RPBE molecular dynamics gives one impact of a neutral 6.8 eV Xe atom on pristine platinum (111) surface (incident at 45° from the normal, on a line that passes 0.88 Å from Pt at the top and 1.29 Å from Pt at the top, slab at 0 K) (remark: not checked against measurements; one trajectory, not a mean) a maximum penetration depth of Xe below the topmost surface atom (negative if above it) of -1.92 angstrom and a greatest recoil energy of any of the slab's atoms of 1.64 eV.